DFT results

non-crystalline InGaZnO4, Zn atom (bonded to 4 O; 3.47 Å from the defect) at an O vacancy holding one H (charge -1; as H on metal; the missing O was bonded to 1 In, 1 Ga and 2 Zn; nearest metals Ga at 2.0 Å, In at 2.1 Å, Zn at 2.3 Å, Zn at 2.4 Å and In at 3.6 Å) by r2SCAN (remark: such values missed their lab check; a learned potential made the glass; it may ionize in a larger cell; metals trap two of the electrons, and in HSE06 such forms are almost never as stable as charge +1) → quadrupole coupling C_Q of ⁶⁷Zn -21.6 MHz, field-gradient asymmetry η 0.37
gas-phase silyl group transfer between Rh(CH2CHCH2)(CO)2 and SiH4 producing Rh(SiH3)(CO)2 and CH3CHCH2 by ωB97M-V//ωB97X-D3(BJ) (remark: not checked against measurements) → transition-state enthalpy at 298 K (relative to the separated reactants, singlet path, step 1 of 2) 23.7 kJ/mol
tetragonal WSi2 (space group I4/mmm, tetragonal), free-standing wire, 1.26 nm across and running along [110],, 42 atoms per unit cell, composition W14Si28, T = 300 K, transport along the wire axis by PBEsol + non-self-consistent spin-orbit coupling on rescaled r2SCAN geometries (remark: not checked against measurements; functionals differ widely on its moments; its moments gain little, and may vanish with more k-points; the k-mesh may miscount a channel) → ballistic conductance 2.79 G₀, ballistic conductance per cross-sectional area 0.174 ×10¹⁵ S/m², ratio to the bulk's ballistic conductance per area 1.32, ratio to the bulk's conductivity (at the same constant relaxation time) 0.236
CHCHNH* on Al/Ni-terminated NiAl(110) by rev-vdW-DF2 → net Bader charge on the adsorbate -1.20 e, work function change on adsorption (one adsorbate per 0.94 nm²) -0.66 eV, highest harmonic wavenumber of the adsorbate 3452 cm-1